First-principles data

crystal & space group & system & method & remark & result \\
\hline
dissociative electron capture by SiF(SH) in the gas phase giving SiF + SH⁻ & - & - & B2GP-PLYP-D3(BJ)//ωB97X-D3(BJ) & not checked against measurements & thermochemical threshold energy at 0 K 1.50 eV \\
nitrogen substituting for oxygen in amorphous InGaZnO4 with a low density of 5.24 g/cm³ & - & at an O site originally bonded to Ga at 1.80 Å, Ga at 1.87 Å, Zn at 1.95 Å & r²SCAN & a learned potential made the glass; not checked against measurements, and a related check on crystals missed; a single hole may be bound too weakly; one site in one model & transition level below conduction band (0/-1) 0.26 eV; transition level above valence band (0/-1) 0.98 eV \\
Ti3O & P312 & r2SCAN structure & LAK & - & product ρλ of resistivity and mean free path (constant mean free path, along a) 42.7 ×10⁻¹⁶ Ω m²; product ρλ of resistivity and mean free path (constant mean free path, along c) 25.6 ×10⁻¹⁶ Ω m²; product ρλ of resistivity and mean free path (constant mean free path, from the conductivity's mean over directions) 35.0 ×10⁻¹⁶ Ω m² \\
the gas-phase dissociative ionization e⁻ + TeOCl2 → TeCl2⁺ + O + 2 e⁻ & - & - & r²SCAN-D4//ωB97X-D3(BJ) & not checked against measurements & thermochemical threshold energy at 0 K 12.59 eV \\
CH3N(CH2)CH3/Ru(0001) & - & - & rev-vdW-DF2 & this method missed its lab check & formation energy (against CH4(g), NH3(g) and H2(g)) 1.54 eV \\
gas-phase reaction Pt(MeCp)(CH3)3 → Pt(CH3)2 + cyclo[C(CH3)CHCH(CH3)CHCH] & - & - & r²SCAN+rVV10//PBE0-D3(BJ) & not checked against measurements & reaction enthalpy at 298 K 154.9 kJ/mol \\
a single Ru adatom on Cu(100) under 3% of biaxial compression & - & - & transition-state theory on RPBE with r²SCAN+rVV10's prefactor & not checked against measurements & rate per path of hopping in the easiest direction (25 °C) 5.0 s⁻¹; rate per path of hopping in the easiest direction (100 °C) 1200 s⁻¹; rate per path of hopping in the easiest direction (250 °C) 640000 s⁻¹; rate per path of hopping in the easiest direction (400 °C) 2.1e+07 s⁻¹ \\
(001)-oriented SrRuO3/P4mm-BaTiO3/SrRuO3 heterostructure with SrO-terminated electrodes under short-circuit boundary conditions & - & 17 cation planes thick, ending in TiO2, cubic perovskite SrRuO3 strained to fit the film, abrupt single-domain model, with Zr in place of all the outermost cations at its top interface, polarized toward the top interface & RPBE on r²SCAN+rVV10 geometries & not checked against measurements & shift of the top interface's electron barrier from the stoichiometric interface's 0.22 eV \\
β-Si3N4(0001) with 6.0 NH2 and 6.0 NH per nm² & - & etch step (*N)SiF3 + H2(g) → *NH + SiHF3(g) (H2 breaking the last Si-N back bond; once the site has reacted with 2 HF; the site also has a dative bond), 1.50 nm² cell & r²SCAN+rVV10 & the reference surface relaxed to a lower form & length of the new N-H bond in the product 1.01 Å \\
amorphous In-Zn oxide (In:Zn = 1:2) & - & In atom (neighbours O at 2.07, 2.09, 2.18, 2.21 and 2.28 Å; nearest metal Zn at 3.08 Å; 5.03 Å from the defect) at an O vacancy (charge +1; the missing O was bonded to 3 In and 2 Zn; nearest metals Zn at 1.8 Å, In at 2.2 Å, In at 2.4 Å, Zn at 2.5 Å and In at 2.7 Å) & HSE06 on r²SCAN geometries & a learned potential made the glass; it may ionize in a larger cell; this form is never the stable one in HSE06 & net s spin on the atom (in its PAW sphere) 0.001 electrons; net p spin on the atom (in its PAW sphere) 0.000 electrons; net d spin on the atom (in its PAW sphere) 0.000 electrons \\
amorphous InGaZnO_x (In/Ga/Zn molar ratio 2/3/1) & - & O atom (bonded to 1 In and 3 Ga; 2.76 Å from the defect) at an O vacancy holding one H (charge +1; as H on metal; the missing O was bonded to 1 In and 2 Ga; nearest metals Ga at 1.7 Å, In at 2.0 Å, Ga at 2.8 Å, Ga at 2.9 Å and Ga at 3.3 Å) & r²SCAN & not checked against measurements; a learned potential made the glass; without the cell's charged background, about 0.2 eV higher per unit of positive charge; with the core hole its sign may differ & initial-state O 1s binding-energy shift (relative to its element's mean in the defect-free film) 0.68 eV; initial-state O 1s binding-energy shift (relative to the same atom without the defect) 0.05 eV \\
a-Ga2O3 & - & Ga atom (bonded to 5 O; 3.84 Å from the defect) at an O vacancy (charge +2; the missing O was bonded to 3 Ga; nearest metals Ga at 1.8 Å, Ga at 2.2 Å, Ga at 2.4 Å, Ga at 2.4 Å and Ga at 3.2 Å) & LAK on r²SCAN geometries & such values missed their lab check; a learned potential made the glass; includes a lasting rearrangement of the glass & quadrupole coupling C_Q of ⁷¹Ga 5.8 MHz \\